Calculated properties

Calculations on Rb3TlPu2O9 in P-3m1 with r2SCAN shifted to the HSE06 gap yield a n(E ⊥ c) at 589 nm of 3.41 and a n (E ∥ c, λ = 589 nm) of 3.88.
Calculations on Rb3NaW2O8 in P-3m1 with r2SCAN shifted to the HSE06 gap yield a n(E ⊥ c) at 589 nm of 1.74 and a n (E ∥ c, λ = 589 nm) of 1.77.
With r2SCAN shifted to the HSE06 gap, we obtain for GaAlN2 in Pmc2_1 a refractive index n along [100] at λ = 589 nm of 2.14, an index of refraction for b-polarized light (589 nm) of 2.14 and a n (E ∥ c, λ = 589 nm) of 2.17.
Calculations on C6H8CdCl2N2 in P2_1/m with r2SCAN+rVV10 shifted to the HSE06 gap yield a RI at 589 nm (vibration direction 30° from a) of 1.64, an index of refraction for b-polarized light (589 nm) of 1.91 and a refractive index at 12° from [001] at a wavelength of 589 nm of 1.95.
Calculations on PrYCu2O2S2 in P4mm with r2SCAN shifted to the HSE06 gap yield a n(E ⊥ c) at 589 nm of 2.68 and a n (E ∥ c, λ = 589 nm) of 2.52.
Calculations on CsGaPu2Cl8 in P2/m with r2SCAN+rVV10 shifted to the HSE06 gap yield a refractive index at 34° from [001] at a wavelength of 589 nm of 1.83, an index of refraction for b-polarized light (589 nm) of 1.84 and a RI at 589 nm (vibration direction 35° from a) of 1.85.
Calculations on NaIn2UBr6 in R3 with r2SCAN+U shifted to the HSE06 gap yield a n(E ⊥ c) at 589 nm of 2.04 and a n (E ∥ c, λ = 589 nm) of 2.02.
With r2SCAN+U shifted to the HSE06 gap, we obtain for FeGaO3 (gallium ferrite) in P1 a refractive index at 10° from [001] at a wavelength of 589 nm of 2.13, a principal refractive index at 589 nm approximately along b* of 2.15 and a n(589 nm) nearly ⊥ bc of 2.19.
With r2SCAN shifted to the HSE06 gap, we obtain for K2NaPu3O12 in R-3m a n(E ⊥ c) at 589 nm of 2.48 and a n (E ∥ c, λ = 589 nm) of 2.12.
Calculations on KCuCoBr5 in C2/c with r2SCAN+U+rVV10 shifted to the HSE06 gap yield a refractive index at 6° from [001] at a wavelength of 589 nm of 1.48, an index of refraction for b-polarized light (589 nm) of 1.92 and a n(589 nm) nearly ⊥ bc of 2.00.
With r2SCAN+U shifted to the HSE06 gap, we obtain for Ba5Cr3O13 in P21 a RI at 589 nm (vibration direction 26° from a) of 1.69, an index of refraction for b-polarized light (589 nm) of 1.91 and a refractive index at 56° from [001] at a wavelength of 589 nm of 1.99.
Calculations on CaTa2O(P4O13)(P2O7) in C2/m with r2SCAN shifted to the HSE06 gap yield a RI at 589 nm (vibration direction 4° from a) of 1.63, an index of refraction for b-polarized light (589 nm) of 1.66 and an index of refraction at 589 nm almost perpendicular to the ab-plane of 1.69.
With r2SCAN+U+rVV10 shifted to the HSE06 gap, we obtain for NiMn5Br12 in C2/m a n(589 nm, E ⊥ ab) of 1.96, a refractive index n along [100] at λ = 589 nm of 2.02 and an index of refraction for b-polarized light (589 nm) of 2.02.
Calculations on Ba2IBrF2 in P4mm with r2SCAN+rVV10 shifted to the HSE06 gap yield a n(E ⊥ c) at 589 nm of 1.87 and a n (E ∥ c, λ = 589 nm) of 1.85.
With r2SCAN shifted to the HSE06 gap + SOC, we obtain for Rb2HgPb in Cmcm a refractive index n along [100] at λ = 589 nm of 2.07, an index of refraction for b-polarized light (589 nm) of 3.64 and a n (E ∥ c, λ = 589 nm) of 3.20.
Calculations on Tl3Ho2BiTe6 in C2/m with r2SCAN+rVV10 shifted to the HSE06 gap yield an index of refraction for b-polarized light (589 nm) of 4.38, a refractive index at 43° from [001] at a wavelength of 589 nm of 4.41 and a RI at 589 nm (vibration direction 25° from a) of 4.86.